Calculated properties

Formula  Space group  System  Method  Remark  E_f [eV]
Ba₂WAlO₆  I4/mmm  neutral O self-interstitial, 30-atom supercell, referenced to the pure elements  DFT-HSE06  doubtful: it includes the strain energy of another functional's geometry  3.7
CoNi₂InSb  P6̄m2  neutral antisite Ni on the Sb sublattice, 30-atom supercell, referenced to the pure elements  DFT-HSE06  doubtful: it includes the strain energy of another functional's geometry  -1.5
anti-K2NiF4-type K₄OBr₂  -  neutral K self-interstitial, 35-atom supercell, referenced to the pure elements  DFT-PBEsol  -  1.1
Ti₂RuRh  Fm3̄m  neutral H interstitial, 32-atom supercell, referenced to the pure elements  DFT-r2SCAN  -  0.3
YAlGe  I4/mmm  neutral vacancy on the Y sublattice, 30-atom supercell, referenced to the pure elements  DFT (LDA)  doubtful: it includes the strain energy of another functional's geometry  3.2
KPbP  P6₃mc  neutral antisite K on the Pb sublattice, 24-atom supercell, referenced to the pure elements  DFT-PBEsol  -  1.3
Cd₃HgZn₂Te₆  P3m1  neutral antisite Hg on the Te sublattice (site 4 of 6), 36-atom supercell, referenced to the pure elements  DFT-PBEsol  doubtful  2.5
WMo₃S₄Te₄  Pmm2  neutral vacancy on the Te sublattice (next to 2 Mo and 1 W), 24-atom supercell, referenced to the pure elements  r2SCAN+rVV10  -  2.8
Ti₃GaCN  P3̄m1  neutral vacancy on the Ti sublattice (next to 3 N), 48-atom supercell, referenced to the pure elements  SevenNet-0 (machine-learned potential)  -  3.3
V2WMoS8  P-6m2  neutral Li interstitial, 36-atom cell, from the pure elements  HSE06+D3(BJ)  doubtful: it includes the strain energy of another functional's geometry  -2.2
Sn2GeSi2  P1  neutral Sn-on-Ge antisite (next to 2 Si and 2 Sn), 30-atom cell, from the pure elements  r2SCAN+SOC  doubtful: it includes the strain energy of another functional's geometry  0.1
MgYAu₄Al₂  R3̄m  neutral vacancy on the Al sublattice, 32-atom supercell, referenced to the pure elements  PET-MAD-S 1.6 (machine-learned potential)  -  1.4
ScZr₄Ni₅Sn₅  R3m  neutral antisite Zr on the Sn sublattice (site 3 of 5), 45-atom supercell, referenced to the pure elements  DFT-r2SCAN  -  3.0
Sc5Ga2Sn  Fmmm  neutral Sc-on-Ga antisite, 32-atom cell, from the pure elements  DFT-PBEsol  -  2.7
Au₄InSb  P2/c  neutral antisite In on the Au sublattice (site 2 of 2), 24-atom supercell, referenced to the pure elements  DFT-HSE06  doubtful: it includes the strain energy of another functional's geometry  0.1
ZrReSe₄  P1̄  neutral vacancy on the Re sublattice, 36-atom supercell, referenced to the pure elements  optB88-vdW  doubtful: it includes the strain energy of another functional's geometry  2.5
BaAuIn₃  I4mm  neutral vacancy on the In sublattice (5-fold site), 25-atom supercell, referenced to the pure elements  DFT-HSE06  doubtful: it includes the strain energy of another functional's geometry  1.3
MgTiTa₂O₈  C2  neutral antisite Ti on the Ta sublattice (8-fold site), 24-atom supercell, referenced to the pure elements  SevenNet-l3i5 (machine-learned potential)  -  2.0
Cu₃FeSe₄  P4̄3m  neutral vacancy on the Fe sublattice, 32-atom supercell, referenced to the pure elements  DFT-r2SCAN  -  2.6
PdF5  C2/c  neutral H interstitial, 36-atom cell, Pd-rich  r2SCAN+rVV10  -  -3.3
Sb6S2Se4Te3  P1  neutral Se vacancy (site 1 of 4), 30-atom cell, from the pure elements  rev-vdW-DF2  -  1.4
Sc₂NiGa  P4/mmm  neutral vacancy on the Ni sublattice, 32-atom supercell, referenced to the pure elements  DFT-HSE06  doubtful: it includes the strain energy of another functional's geometry  1.3
Pb₃SnSSe₃  Amm2  neutral vacancy on the Sn sublattice, 32-atom supercell, referenced to the pure elements  AM05  doubtful: it includes the strain energy of another functional's geometry  1.7
WMo₃Se₇Te  Pm  neutral H interstitial, 24-atom supercell, referenced to the pure elements  DFT (LDA)  doubtful: it includes the strain energy of another functional's geometry  0.6
TiSi7C8  Cm  neutral Ti interstitial, 64-atom cell, from the pure elements  optB88-vdW  doubtful: it includes the strain energy of another functional's geometry  4.9
SnGe₇Si₄  Pm  neutral vacancy on the Ge sublattice (site 4 of 7), 24-atom supercell, referenced to the pure elements  PET-OMat-S (machine-learned potential)  -  2.6
Al₆As₅Sb  C222  neutral vacancy on the Al sublattice (next to 3 As and 1 Sb), 24-atom supercell, referenced to the pure elements  DFT-r2SCAN  -  3.8
SrScAs  P4/nmm  neutral vacancy on the Sc sublattice, 48-atom supercell, referenced to the pure elements  TM  doubtful: it includes the strain energy of another functional's geometry  1.1
PdCuSn₄  Fmmm  neutral vacancy on the Sn sublattice, 24-atom supercell, referenced to the pure elements  DFT-PBEsol  doubtful  0.6
KRbU₂O₆  Fm3̄m  neutral vacancy on the Rb sublattice, 40-atom supercell, referenced to the pure elements  DFT-PBEsol  -  1.9
Au₄Al  I4/m  neutral H interstitial, in the gold-rich limit, using a cell of 25 atoms  DFT-PBEsol  -  0.7
La₂NiZnO₆  C2/m  neutral vacancy on the Zn sublattice, 40-atom supercell, referenced to the pure elements  DFT-PBEsol  -  4.7